amorphous In-Ga-Zn-O (In:Ga:Zn = 1:3:2), O atom (bonded to 1 In and 2 Ga at 1.82 to 2.14 Å) (the lower in coupling of 2 such), defect-free, melt-quenched sample 4 by r²SCAN (remark: such values missed their lab check; a learned potential made the glass; the sign means little, as η is near 1) → quadrupole coupling C_Q of ¹⁷O 3.96 MHz, field-gradient asymmetry η 0.97
amorphous InGaZnO4 (cooled at 270 K/ps), O atom (bonded to 3 In; 2.94 Å from the defect) at an O vacancy (charge +2; the missing O was bonded to 1 In, 1 Ga and 1 Zn; nearest metals Zn at 2.0 Å, In at 2.3 Å, Ga at 2.5 Å, Zn at 3.1 Å and In at 3.3 Å) by HSE06 on r2SCAN geometries (remark: such values missed their lab check; a learned potential made the glass) → quadrupole coupling C_Q of ¹⁷O 5.19 MHz